Calculated properties

Crystal, Method, Remark, Insulator density [g/cm³], Insulator's optical permittivity
amorphous Al0.5Si0.5O1.27N0.32/GaN interface, r2SCAN, a learned potential made the glass, 2.52, 2.60
amorphous Zr0.9Sc0.1O1.95 on GaN, r2SCAN, a learned potential made the glass, 5.05, 4.45
amorphous Ge2Nb2O9/4H-SiC interface, r2SCAN, a learned potential made the glass, 3.29, 3.00
amorphous Zr0.6Si0.4O2/GaN interface, r2SCAN, a learned potential made the glass, 3.83, 3.32